First-principles data

formula; system; theory; remark; result
SiO2 on Si0.75Ge0.25(001) strained to Si; Si dangling bond (backed by two Si and one Ge, a model of the Pb1 centre) near the interface, 1.0 Å into the Si0.75Ge0.25 from interface 1, total charge 0, reaction: Si-H + H2O → Si-OH + H2; RPBE + transition-state theory with a kT/h prefactor; "one path at one site in one model; not checked against measurements"; "log10(k_f/s⁻¹) with zero-point energy correction at 125 °C -10.4; log10(k_f/s⁻¹) with zero-point energy correction at 400 °C -0.6"
a C dangling bond (backed by three C, a C on a Si site of the top layer) near the interface of SiO2 on the polar faces of 4H-SiC (model 4); 0.9 Å into the 4H-SiC from interface 1, the Si face, (0001), of 4H-SiC against SiO2, total charge 0, reaction: C• + HCl → C-Cl + H; r2SCAN + transition-state theory with a kT/h prefactor; "one path at one site in one model; not checked against measurements"; "log10(k_f/s⁻¹) with zero-point energy correction at 125 °C -2.3; log10(k_f/s⁻¹) with zero-point energy correction at 400 °C 4.2"
a Si dangling bond (backed by two Si and one O) near the interface of HfO2/SiO2 on Si(001); 0.6 Å into the Si from interface 1, the upper (001) face of Si against SiO2, total charge 0, reaction: Si• + H2S → Si-SH + H; r2SCAN + transition-state theory with a kT/h prefactor; "one path at one site in one model; the released atom ends up bonded, not free; more than one step, with one saddle converged; not checked against measurements"; "log10(k_f/s⁻¹) with zero-point energy correction at 125 °C 9.0; log10(k_f/s⁻¹) with zero-point energy correction at 400 °C 10.8; log10 of the backward rate constant in s⁻¹, including ZPE correction, at 125 °C -4.1; log10 of the backward rate constant in s⁻¹, including ZPE correction, at 400 °C 3.1"
oxygen vacancy (V_O) in the vicinity of the Al2O3/GaN(0001) interface; 4.8 Å into the amorphous Al2O3 from interface 1, the Ga face, (0001), of GaN against Al2O3, total charge 0, reaction: the O vacancy + H2 → 2 H on its cations; r2SCAN+rVV10 + transition-state theory with a kT/h prefactor; "one path at one site in one model; not checked against measurements"; "log10(k_f/s⁻¹) with zero-point energy correction at 125 °C 1.1; log10(k_f/s⁻¹) with zero-point energy correction at 400 °C 6.1; log10 of the backward rate constant in s⁻¹, including ZPE correction, at 125 °C -13.0; log10 of the backward rate constant in s⁻¹, including ZPE correction, at 400 °C -2.2"
an O vacancy near the interface of amorphous SiO2 on amorphous InGaZnO4 (model 2); 5.4 Å into the amorphous SiO2 from interface 1, total charge 0, reaction: Si-Si + HCl → Si-Cl + H-Si; HSE06 + transition-state theory with a kT/h prefactor; "one path at one site in one model; may include a change elsewhere in the stack; not checked against measurements"; "log10(k_f/s⁻¹) with zero-point energy correction at 125 °C -8.8; log10(k_f/s⁻¹) with zero-point energy correction at 400 °C 0.3; log10 of the backward rate constant in s⁻¹, including ZPE correction, at 125 °C -4.8; log10 of the backward rate constant in s⁻¹, including ZPE correction, at 400 °C 2.7"
a Si dangling bond (backed by two Ge and one Si) near the interface of HfO2/SiO2 on Si0.75Ge0.25(001) strained to Si; 0.6 Å into the Si0.75Ge0.25 from interface 4, the lower (001) face of Si0.75Ge0.25 against SiO2, total charge 0, reaction: Si• + H2O → Si-OH + H; HSE06 + transition-state theory with a kT/h prefactor; "one path at one site in one model; the released atom ends up bonded, not free; may include a change elsewhere in the stack; not checked against measurements"; "log10(k_f/s⁻¹) with zero-point energy correction at 125 °C 0.0; log10(k_f/s⁻¹) with zero-point energy correction at 400 °C 5.5; log10 of the backward rate constant in s⁻¹, including ZPE correction, at 125 °C -1.8; log10 of the backward rate constant in s⁻¹, including ZPE correction, at 400 °C 4.4"
V_O near the a-HfO2/a-InGaZnO4 interface; 0.1 Å into the amorphous InGaZnO4 from interface 2, total charge +2, reaction: H in the O vacancy + H on a nearby anion → the vacancy + H2; HSE06 + transition-state theory with a kT/h prefactor; "one path at one site in one model; the reactants have a lower arrangement; not checked against measurements"; "log10(k_f/s⁻¹) with zero-point energy correction at 125 °C 4.7; log10(k_f/s⁻¹) with zero-point energy correction at 400 °C 8.3"
single O vacancy in the near-interface region of an amorphous Al2O3/(-201)-oriented β-Ga2O3 structure; 1.0 Å into the amorphous Al2O3 from interface 2, total charge +1, reaction: H in the O vacancy → the vacancy + H on a nearby anion; HISS + transition-state theory with a kT/h prefactor; "one path at one site in one model; not checked against measurements"; "log10(k_f/s⁻¹) with zero-point energy correction at 125 °C -27.0; log10(k_f/s⁻¹) with zero-point energy correction at 400 °C -10.5"
interfacial Si dangling bond (O₂Si back-bonds) at the Si(110)/SiO2 interface; 1.4 Å into the amorphous SiO2 from interface 1, total charge 0, reaction: Si• + HF → Si-F + H; LC-ωPBE + transition-state theory with a kT/h prefactor; "one path at one site in one model; the released atom ends up bonded, not free; more than one step, with one saddle converged; not checked against measurements"; "log10(k_f/s⁻¹) with zero-point energy correction at 125 °C 7.1; log10(k_f/s⁻¹) with zero-point energy correction at 400 °C 9.7; log10 of the backward rate constant in s⁻¹, including ZPE correction, at 125 °C -7.6; log10 of the backward rate constant in s⁻¹, including ZPE correction, at 400 °C 1.0"
near-interface Ga dangling bond backed by three N, Al2SiO5 on GaN(0001); 0.9 Å into the GaN from interface 1, the Ga face, (0001), of GaN against Al2SiO5, total charge 0, reaction: Ga• + H2 → Ga-H + H; r2SCAN+rVV10 + transition-state theory with a kT/h prefactor; "one path at one site in one model; the released atom ends up bonded, not free; not checked against measurements"; "log10(k_f/s⁻¹) with zero-point energy correction at 125 °C 7.4; log10(k_f/s⁻¹) with zero-point energy correction at 400 °C 9.9"
an O vacancy near the interface of orthorhombic Hf0.5Zr0.5O2(100) on amorphous SiO2; 5.0 Å into the amorphous SiO2 from interface 1, total charge +1, reaction: Si-H-Si → Si-Si + H on a nearby anion; HISS + transition-state theory with a kT/h prefactor; "one path at one site in one model; not checked against measurements"; "log10(k_f/s⁻¹) with zero-point energy correction at 125 °C -7.6; log10(k_f/s⁻¹) with zero-point energy correction at 400 °C 1.0"
regular Si-Si bond near the interface of SiO2 on relaxed Si0.25Ge0.75(001); 0.7 Å into the Si0.25Ge0.75 from interface 2, total charge 0, reaction: Si-Si + H2 → Si-H + H-Si; r2SCAN + transition-state theory with a kT/h prefactor; "one path at one site in one model; a route with other bond changes is lower; not checked against measurements"; "log10(k_f/s⁻¹) with zero-point energy correction at 125 °C -6.0; log10(k_f/s⁻¹) with zero-point energy correction at 400 °C 2.0; log10 of the backward rate constant in s⁻¹, including ZPE correction, at 125 °C -10.8; log10 of the backward rate constant in s⁻¹, including ZPE correction, at 400 °C -0.9"
V_O near the a-Al2O3/a-InGaZn4O7 interface; 1.0 Å into the amorphous InGaZn4O7 from interface 1, total charge +2, reaction: H in the O vacancy + H on a nearby anion → the vacancy + H2; r2SCAN + transition-state theory with a kT/h prefactor; "one path at one site in one model; not checked against measurements"; "log10(k_f/s⁻¹) with zero-point energy correction at 125 °C 4.7; log10(k_f/s⁻¹) with zero-point energy correction at 400 °C 8.3; log10 of the backward rate constant in s⁻¹, including ZPE correction, at 125 °C 5.4; log10 of the backward rate constant in s⁻¹, including ZPE correction, at 400 °C 8.7"
regular O atom near the a-Al2O3/a-InGaZnO4 interface; 6.6 Å into the amorphous InGaZnO4 from interface 2, total charge +1, reaction: O-H → H on another O, sought towards the channel's middle; HISS + transition-state theory with a kT/h prefactor; "one path at one site in one model; may include a change elsewhere in the stack; not checked against measurements"; "log10(k_f/s⁻¹) with zero-point energy correction at 125 °C -5.4; log10(k_f/s⁻¹) with zero-point energy correction at 400 °C 2.3"
a regular Hf-O bond near the interface of monoclinic HfO2(001) on amorphous SiO2; 0.3 Å into the monoclinic HfO2 from interface 1, total charge 0, reaction: Hf-O + H2 → Hf-H + H-O; RPBE + transition-state theory with a kT/h prefactor; "one path at one site in one model; not checked against measurements"; "log10(k_f/s⁻¹) with zero-point energy correction at 125 °C -9.0; log10(k_f/s⁻¹) with zero-point energy correction at 400 °C 0.2; log10 of the backward rate constant in s⁻¹, including ZPE correction, at 125 °C 7.1; log10 of the backward rate constant in s⁻¹, including ZPE correction, at 400 °C 9.7"
dangling bond of C3≡Si• type near the Al2O3/4H-SiC(0001) interface; 0.8 Å into the 4H-SiC from interface 1, the Si face, (0001), of 4H-SiC against Al2O3, total charge 0, reaction: Si• + H2O → Si-OH + H; HSE06 + transition-state theory with a kT/h prefactor; "one path at one site in one model; an end point may not be fully relaxed; more than one step, with one saddle converged; not checked against measurements"; "log10(k_f/s⁻¹) with zero-point energy correction at 125 °C 9.6; log10(k_f/s⁻¹) with zero-point energy correction at 400 °C 11.2"
an O vacancy near the interface of amorphous HfO2 on amorphous InGaZn4O7; 5.5 Å into the amorphous HfO2 from interface 2, total charge +2, reaction: H in the O vacancy + H on a nearby anion → the vacancy + H2; HISS + transition-state theory with a kT/h prefactor; "one path at one site in one model; the H2 is bound to the site; more than one step, with one saddle converged; the reactants have a lower arrangement; not checked against measurements"; "log10(k_f/s⁻¹) with zero-point energy correction at 125 °C -9.2; log10(k_f/s⁻¹) with zero-point energy correction at 400 °C 0.0"
regular In-O bond near the a-Al2O3/a-In3GaZn2O8 interface; 1.7 Å into the amorphous In3GaZn2O8 from interface 1, total charge 0, reaction: In-O + H2 → In-H + H-O; HISS + transition-state theory with a kT/h prefactor; "one path at one site in one model; not checked against measurements"; "log10(k_f/s⁻¹) with zero-point energy correction at 125 °C 6.7; log10(k_f/s⁻¹) with zero-point energy correction at 400 °C 9.4"
silicon dangling bond back-bonded to three nitrogen atoms near the interface of Si3N4 on polar GaN faces; 5.1 Å into the amorphous Si3N4 from interface 2, the N face, (000-1), of GaN against Si3N4, total charge +1, reaction: Si-H + H on an anion → bare Si + H2; HSE06 + transition-state theory with a kT/h prefactor; "one path at one site in one model; the H2 is bound to the site; not checked against measurements"; "log10(k_f/s⁻¹) with zero-point energy correction at 125 °C -11.2; log10(k_f/s⁻¹) with zero-point energy correction at 400 °C -1.1"
V_O near the interface of orthorhombic Hf0.5Zr0.5O2 with its (100) face on amorphous Al2O3; 0.7 Å into the amorphous Al2O3 from interface 1, total charge +2, reaction: H in the O vacancy + H on a nearby anion → the vacancy + H2; HISS + transition-state theory with a kT/h prefactor; "one path at one site in one model; the reactants have a lower arrangement; not checked against measurements"; "log10(k_f/s⁻¹) with zero-point energy correction at 125 °C 6.2; log10(k_f/s⁻¹) with zero-point energy correction at 400 °C 9.2"
gallium dangling bond back-bonded to three nitrogen atoms near the interface of SiO2 on polar GaN faces; 0.7 Å into the GaN from interface 1, the Ga face, (0001), of GaN against SiO2, total charge 0, reaction: Ga• + H2 → Ga-H + H; HSE06 + transition-state theory with a kT/h prefactor; "one path at one site in one model; the released atom ends up bonded, not free; an end point may not be fully relaxed; not checked against measurements"; "log10(k_f/s⁻¹) with zero-point energy correction at 125 °C 2.4; log10(k_f/s⁻¹) with zero-point energy correction at 400 °C 6.9"
an In dangling bond (backed by two P and one O) near the interface of HfO2 on In-terminated InP(001); 0.9 Å into the InP from interface 2, the lower cation-terminated (001) face of InP against HfO2, total charge +1, reaction: In-H + H in a bond of the channel → bare In + H2; HISS + transition-state theory with a kT/h prefactor; "one path at one site in one model; the bonds that change differ from those named; the reactants have a lower arrangement; not checked against measurements"; "log10(k_f/s⁻¹) with zero-point energy correction at 125 °C 6.8; log10(k_f/s⁻¹) with zero-point energy correction at 400 °C 9.5"
•Si≡Si3 defect near the HfO2/Si(001) interface; 0.7 Å into the Si from interface 2, the lower (001) face of Si against HfO2, total charge 0, reaction: Si• + H2O → Si-OH + H; r2SCAN + transition-state theory with a kT/h prefactor; "one path at one site in one model; the released atom ends up bonded, not free; an end point may not be fully relaxed; more than one step, with one saddle converged; not checked against measurements"; "log10(k_f/s⁻¹) with zero-point energy correction at 125 °C 8.5; log10(k_f/s⁻¹) with zero-point energy correction at 400 °C 10.5"
an O vacancy near the interface of amorphous HfO2 on amorphous In2O3; 0.6 Å into the amorphous In2O3 from interface 1, total charge 0, reaction: the O vacancy + H2 → 2 H on its cations; HISS + transition-state theory with a kT/h prefactor; "one path at one site in one model; not checked against measurements"; "log10(k_f/s⁻¹) with zero-point energy correction at 125 °C -0.7; log10(k_f/s⁻¹) with zero-point energy correction at 400 °C 5.1; log10 of the backward rate constant in s⁻¹, including ZPE correction, at 125 °C -3.3; log10 of the backward rate constant in s⁻¹, including ZPE correction, at 400 °C 3.6"
V_O near the a-HfO2/a-In3GaZn2O8 interface; 2.8 Å into the amorphous In3GaZn2O8 from interface 2, total charge +2, reaction: H in the O vacancy + H on a nearby anion → the vacancy + H2; r2SCAN + transition-state theory with a kT/h prefactor; "one path at one site in one model; the reactants have a lower arrangement; not checked against measurements"; "log10(k_f/s⁻¹) with zero-point energy correction at 125 °C 7.1; log10(k_f/s⁻¹) with zero-point energy correction at 400 °C 9.7"
N DB with two Si back bonds near the Si3N4/Al0.25Ga0.75N interfaces on the polar faces; 5.2 Å into the amorphous Si3N4 from interface 1, the metal face, (0001), of Al0.25Ga0.75N against Si3N4, total charge 0, reaction: N• + H2 → N-H + H; HISS + transition-state theory with a kT/h prefactor; "one path at one site in one model; not checked against measurements"; "log10(k_f/s⁻¹) with zero-point energy correction at 125 °C 4.2; log10(k_f/s⁻¹) with zero-point energy correction at 400 °C 8.0; log10 of the backward rate constant in s⁻¹, including ZPE correction, at 125 °C 1.8; log10 of the backward rate constant in s⁻¹, including ZPE correction, at 400 °C 6.6"
As dangling bond (backed by two Ga and one As) near the interface of Al2O3 on As-terminated GaAs(001); 1.2 Å into the GaAs from interface 1, the upper As-terminated (001) face of GaAs against Al2O3, total charge 0, reaction: As• + H2 → As-H + H; r2SCAN + transition-state theory with a kT/h prefactor; "one path at one site in one model; a route with other bond changes is lower; the released atom ends up bonded, not free; not checked against measurements"; "log10(k_f/s⁻¹) with zero-point energy correction at 125 °C 4.9; log10(k_f/s⁻¹) with zero-point energy correction at 400 °C 8.4; log10 of the backward rate constant in s⁻¹, including ZPE correction, at 125 °C 7.6; log10 of the backward rate constant in s⁻¹, including ZPE correction, at 400 °C 10.0"
near-interface regular Si-Si bond in Si4O5N2 on Si(001); 1.0 Å into the Si from interface 1, total charge 0, reaction: among the atoms of Si-Si + HCl, a step that breaks Si-Si and Cl-H and forms Si-H, Si-Cl and Si-H; r2SCAN + transition-state theory with a kT/h prefactor; "one path at one site in one model; a more direct path may be much lower; not checked against measurements"; "log10(k_f/s⁻¹) with zero-point energy correction at 125 °C 0.7; log10(k_f/s⁻¹) with zero-point energy correction at 400 °C 5.9; log10 of the backward rate constant in s⁻¹, including ZPE correction, at 125 °C 3.5; log10 of the backward rate constant in s⁻¹, including ZPE correction, at 400 °C 7.6"
an O vacancy near the interface of amorphous Al2O3 on amorphous InGa3Zn2O8; 5.1 Å into the amorphous Al2O3 from interface 2, total charge +1, reaction: H in the O vacancy → the vacancy + H on a nearby anion; r2SCAN + transition-state theory with a kT/h prefactor; "one path at one site in one model; not checked against measurements"; "log10(k_f/s⁻¹) with zero-point energy correction at 125 °C -10.7; log10(k_f/s⁻¹) with zero-point energy correction at 400 °C -0.8"
Si dangling bond with back-bonds to two Si and one Ge near the interface between the HfO2/SiO2 bilayer and Si0.5Ge0.5(001) pseudomorphic to Si; 0.5 Å into the Si0.5Ge0.5 from interface 1, the upper (001) face of Si0.5Ge0.5 against SiO2, total charge 0, reaction: Si• + H2 → Si-H + H; RPBE + transition-state theory with a kT/h prefactor; "one path at one site in one model; the bonds that change differ from those named; the released atom ends up bonded, not free; the same calculation in HSE06 missed its lab check"; "log10(k_f/s⁻¹) with zero-point energy correction at 125 °C -3.1; log10(k_f/s⁻¹) with zero-point energy correction at 400 °C 3.7; log10 of the backward rate constant in s⁻¹, including ZPE correction, at 125 °C -0.5; log10 of the backward rate constant in s⁻¹, including ZPE correction, at 400 °C 5.2"
a regular Al-O bond near the interface of Al2O3 on cation-terminated In0.5Ga0.5As(001); 1.3 Å into the amorphous Al2O3 from interface 1, the upper cation-terminated (001) face of In0.5Ga0.5As against Al2O3, total charge 0, reaction: among the atoms of Al-O + H2, a step that breaks Ga-O, O-Al, O-Al and H-H and forms Ga-H, In-O and O-H; r2SCAN + transition-state theory with a kT/h prefactor; "one path at one site in one model; a more direct path may be much lower; the start differs between HSE06 and r2SCAN; not checked against measurements"; "log10(k_f/s⁻¹) with zero-point energy correction at 125 °C -10.8; log10(k_f/s⁻¹) with zero-point energy correction at 400 °C -0.9"
O vacancy in the near-interface region of crystalline monoclinic ZrO2(001) on amorphous SiO2; 0.7 Å into the monoclinic ZrO2 from interface 1, total charge +1, reaction: H in the O vacancy → the vacancy + H on a nearby anion; HISS + transition-state theory with a kT/h prefactor; "one path at one site in one model; not checked against measurements"; "log10(k_f/s⁻¹) with zero-point energy correction at 125 °C -23.8; log10(k_f/s⁻¹) with zero-point energy correction at 400 °C -8.6"